DFT results

| Crystal | Space group | Method | Density ρ [g/cm3] | Decomposition energy ΔEd (compound minus competing phases) [meV/atom] | Cohesive energy [eV atom⁻¹] | observed |
|---|---|---|---|---|---|---|
| HgF (dimercury difluoride) | I4/mmm, #139 | r²SCAN | 9.87 | -102 | 2.03 | density 8.7 g/cm³ |